Within LAK on r2SCAN geometries, BP (F-43m) with C replacing 1.56% of the B atoms (6.7×10²⁰ cm⁻³) (neutral dopants in a periodic supercell, undoped r2SCAN lattice parameters, without SOC) (remark: not checked against measurements) is found to have a spectral weight kept by the unfolded band (at the Fermi surface) of 60 %, a share of the band on C (at the Fermi surface) of 7.2 % and a share of the band on the replaced atom before doping (at the Fermi surface) of 0.6 %.